a-In–Ga–Zn–O with cation ratio In:Ga:Zn = 1:1:4, Zn atom (bonded to 4 O; to 5 O without the defect; 2.42 Å from the defect) at an O vacancy holding two H (charge +2; as one H on metal and a hydroxyl; the missing O was bonded to 1 In, 1 Ga and 2 Zn; nearest metals Ga at 1.9 Å, Zn at 2.0 Å, In at 2.6 Å, Ga at 3.3 Å and Zn at 3.5 Å)
functional: LAK on r2SCAN geometries
remark: such values missed their lab check; a learned potential made the glass; the structure isn't a minimum in HSE06
C_Q(⁶⁷Zn): -17.4 MHz

a-GaZnO (Ga:Zn = 5:1), Zn atom (bonded to 4 O at 1.89 to 2.01 Å) (the higher in coupling of 2 such), pristine, quenched model 5
functional: r2SCAN with semicore states
remark: such values missed their lab check; a learned potential made the glass
C_Q(⁶⁷Zn): -13.0 MHz

amorphous InGaZnO4, Zn atom (bonded to 4 O; 3.33 Å from the defect) at an O vacancy with one H 4.2 Å away (charge -1; as H on metal; the missing O was bonded to 2 In, 1 Ga and 1 Zn; the metals nearest to the vacant site are In at 1.6 Å, In at 2.0 Å, Zn at 2.2 Å, Ga at 3.3 Å and Ga at 3.4 Å)
functional: r2SCAN
remark: such values missed their lab check; a learned potential made the glass; metals trap two of the electrons, and in HSE06 such forms are almost never as stable as charge +1
C_Q(⁶⁷Zn): 18.8 MHz
EFG asymmetry parameter η: 0.20

a-InZnO (In:Zn = 2:1), Zn atom (bonded to 4 O; 3.55 Å from the defect) at interstitial H (charge -1; as H on metal; nearest metals Zn at 1.6 Å, Zn at 2.4 Å, In at 2.7 Å, In at 3.3 Å and In at 3.4 Å)
functional: LAK on r2SCAN geometries
remark: such values missed their lab check; a learned potential made the glass; usually not the lowest form at this charge; the sign means little, as η is near 1
C_Q(⁶⁷Zn): 20.5 MHz

amorphous Ga-Zn oxide (Ga:Zn = 1:2), Zn atom (bonded to 4 O; 3.72 Å from the defect) at an O vacancy (charge 0; the missing O was bonded to 1 Ga and 2 Zn; nearest metals Zn at 1.3 Å, Ga at 1.6 Å, Zn at 2.2 Å, Zn at 3.4 Å and Ga at 3.4 Å)
functional: r2SCAN
remark: such values missed their lab check; a learned potential made the glass
C_Q(⁶⁷Zn): 32.0 MHz
EFG asymmetry parameter η: 0.61

a-InZnO (In:Zn = 1:2), Zn atom (bonded to 4 O; 2.62 Å from the defect) at interstitial H (charge -1; as H on metal; nearest metals Zn at 1.6 Å, In at 1.9 Å, Zn at 2.1 Å, Zn at 2.6 Å and Zn at 3.2 Å)
functional: LAK on r2SCAN geometries
remark: such values missed their lab check; a learned potential made the glass; usually not the lowest form at this charge
C_Q(⁶⁷Zn): 17.5 MHz

a-In–Ga–Zn–O with cation ratio In:Ga:Zn = 3:1:1, Zn atom (bonded to 4 O; 3.67 Å from the defect) at interstitial H (charge -1; as a hydroxyl; nearest metals In at 2.7 Å, In at 2.7 Å, In at 2.7 Å, In at 2.8 Å and Ga at 3.1 Å)
functional: HSE06 on r2SCAN geometries
remark: such values missed their lab check; a learned potential made the glass; metals trap two of the electrons, and in HSE06 such forms are almost never as stable as charge +1; includes a lasting rearrangement of the glass
C_Q(⁶⁷Zn): 12.5 MHz

a-GaZnO (Ga:Zn = 1:5), Zn atom (neighbours O at 1.87, 1.93 and 1.96 Å; nearest metal Zn at 2.72 Å; 2.69 Å from the defect) at an O vacancy (charge +2; the missing O was bonded to 4 Zn; nearest metals Zn at 2.1 Å, Zn at 2.6 Å, Zn at 2.7 Å, Zn at 2.8 Å and Zn at 3.4 Å)
functional: HSE06 on r2SCAN geometries
remark: such values missed their lab check; a learned potential made the glass
C_Q(⁶⁷Zn): 50.4 MHz
EFG asymmetry parameter η: 0.57

a-GaZnO (Ga:Zn = 1:1), Zn atom (bonded to 4 O; 3.63 Å from the defect) at an O vacancy (charge +2; the missing O was bonded to 2 Ga and 1 Zn; nearest metals Ga at 1.9 Å, Zn at 2.0 Å, Ga at 2.7 Å, Ga at 3.3 Å and Zn at 3.4 Å)
functional: HSE06 on r2SCAN geometries
remark: such values missed their lab check; a learned potential made the glass
C_Q(⁶⁷Zn): -22.3 MHz

amorphous In-Ga-Zn oxide (In:Ga:Zn = 1:3:6), Zn atom (bonded to 4 O; 2.99 Å from the defect) at an O vacancy holding two H (charge 0; as two H on metals; the missing O was bonded to 4 Zn; nearest metals Zn at 1.8 Å, Zn at 2.1 Å, Zn at 2.4 Å, Zn at 2.8 Å and Ga at 3.4 Å)
functional: r2SCAN
remark: such values missed their lab check; a learned potential made the glass
C_Q(⁶⁷Zn): 19.0 MHz
EFG asymmetry parameter η: 0.31

amorphous In-Ga-Zn oxide (In:Ga:Zn = 2:1:3), Zn atom (bonded to 4 O and 1 H; to 4 O without the defect; 1.66 Å from the defect) at interstitial H (charge -1; as H on metal; nearest metals Zn at 1.6 Å, Zn at 1.7 Å, Zn at 2.8 Å, Zn at 2.8 Å and Ga at 3.0 Å)
functional: LAK on r2SCAN geometries
remark: such values missed their lab check; a learned potential made the glass; usually not the lowest form at this charge
C_Q(⁶⁷Zn): 17.4 MHz

a-InZnO (In:Zn = 1:5), Zn atom (bonded to 4 O; 3.81 Å from the defect) at interstitial H (charge -1; as H on metal; nearest metals Zn at 1.7 Å, Zn at 1.8 Å, Zn at 2.2 Å, Zn at 2.7 Å and Zn at 2.7 Å)
functional: LAK on r2SCAN geometries
remark: such values missed their lab check; a learned potential made the glass; usually not the lowest form at this charge
C_Q(⁶⁷Zn): 17.7 MHz

amorphous In-Ga-Zn oxide (In:Ga:Zn = 1:2:1), Zn atom (bonded to 4 O at 1.89 to 2.23 Å), defect-free, quenched sample 6
functional: LAK on r2SCAN geometries
remark: such values missed their lab check; a learned potential made the glass
C_Q(⁶⁷Zn): 27.9 MHz

a-InZnO (In:Zn = 1:3), Zn atom (bonded to 4 O; 3.29 Å from the defect) at interstitial H (charge -1; as H on metal; nearest metals Zn at 1.7 Å, Zn at 1.8 Å, Zn at 2.4 Å, Zn at 3.0 Å and Zn at 3.3 Å)
functional: LAK on r2SCAN geometries
remark: such values missed their lab check; a learned potential made the glass; it may ionize in a larger cell; usually not the lowest form at this charge
C_Q(⁶⁷Zn): 24.4 MHz

a-In–Ga–Zn–O with cation ratio In:Ga:Zn = 5:1:6, Zn atom (bonded to 4 O; 3.83 Å from the defect) at interstitial H (charge +1; as a hydroxyl; nearest metals Zn at 2.4 Å, Ga at 2.6 Å, Zn at 2.6 Å, Zn at 2.7 Å and In at 2.8 Å)
functional: HSE06 on r2SCAN geometries
remark: such values missed their lab check; a learned potential made the glass
C_Q(⁶⁷Zn): 10.2 MHz

a-In–Ga–Zn–O with cation ratio In:Ga:Zn = 1:1:2, Zn atom (bonded to 4 O; 3.23 Å from the defect) at an O vacancy (charge +2; the missing O was bonded to 2 In and 2 Zn; nearest metals Zn at 2.3 Å, In at 2.3 Å, In at 2.3 Å, Zn at 2.8 Å and Zn at 3.2 Å)
functional: r2SCAN
remark: such values missed their lab check; a learned potential made the glass; the sign means little, as η is near 1
C_Q(⁶⁷Zn): 22.9 MHz
EFG asymmetry parameter η: 0.99

a-InZnO (In:Zn = 1:1), Zn atom (neighbours O at 1.88, 1.90 and 2.03 Å; H at 1.65 Å; nearest metal Zn at 2.90 Å; 1.65 Å from the defect) at an O vacancy holding one H (charge +1; as H on metal; the missing O was bonded to 1 In and 2 Zn; nearest metals Zn at 1.8 Å, In at 2.1 Å, Zn at 2.4 Å, Zn at 3.4 Å and Zn at 3.5 Å)
functional: r2SCAN
remark: such values missed their lab check; a learned potential made the glass; the structure isn't a minimum in HSE06
C_Q(⁶⁷Zn): -20.9 MHz
EFG asymmetry parameter η: 0.78

amorphous In-Ga-Zn oxide (In:Ga:Zn = 1:3:2), Zn atom (bonded to 5 O at 1.94 to 2.35 Å), defect-free, quenched sample 6
functional: r2SCAN with semicore states
remark: such values missed their lab check; a learned potential made the glass
C_Q(⁶⁷Zn): -8.6 MHz